We ran r2SCAN+SOC on radium rhodium hydride (Ra$_3$Rh$_2$H$_{12}$) (P-3m1) and found that its valence spin splitting is 0.00 meV, its valence spin splitting coefficient α is 0.00 eV Å, its conduction spin splitting is 0.00 meV and its conduction spin splitting coefficient α is 0.00 eV Å.

When Sr2NiCu3Sb4 (P-4m2) is calculated with r²SCAN, the volume is 22 Å³/atom.

We ran r²SCAN on Eu$_7$H$_{12}$Cl$_2$ (P-6) and found that its electron mass (in the ab plane) is 5.4 m_e and its electron mass (along c) is 0.76 m_e.

When TbFe₂Si₂ (I4/mmm) is calculated with r²SCAN, the colour CIELAB (L*) is 73, the colour CIELAB (a*) is 0.00, the colour CIELAB (b*) is 6 and the colour CIELAB (C*) is 6.